gaseous CoF(iPr-amd)⁺, quintet, cation of: (N,N'-diisopropylacetamidinato)fluorocobalt / B2GP-PLYP-D3(BJ)//ωB97X-D3(BJ) (remark: the triplet is spin-contaminated, so the true gap may differ much; a ground state's spin is unsure) / electronic energy of the triplet state with respect to the quintet state 0.06 eV
gaseous MoCl(NCMe)2⁺, quintet, rearranged, cation of: bis(acetonitrile)chloromolybdenum / ωB97M-V//ωB97X-D3(BJ) / electronic energy of the triplet state with respect to the quintet state 0.53 eV